Calculated properties

PBEsol run on La2NiMnS6 (Fm-3m, #225) finished: magnetic moment = 0.34 μ_B/atom
PBE+U run on YFeO3 (Pm-3m, #221) finished: magnetic moment = 1.00 μ_B/atom
PBE+U run on ordered K0.5Na1.5CrF6 (P-4m2, #115) finished: magnetic moment = 0.22 μ_B/atom
PBE run on FeNi2Cd3 (Fd-3m) finished: magnetic moment = 0.59 μ_B/atom
PBE+U run on NiP2F12 (I-42d, #122) finished: magnetic moment = 0.13 μ_B/atom
r2SCAN run on Ba3WV2O9 (P63/mmc, #194) finished: magnetic moment = 0.00 μ_B/atom
HSE06 run on BiRuLa2O6 (R3, #146), at p = 10 GPa finished: magnetic moment = 0.10 μ_B/atom
r2SCAN run on Ba5CoCr4O14 (P-3m1, #164) finished: magnetic moment = 0.38 μ_B/atom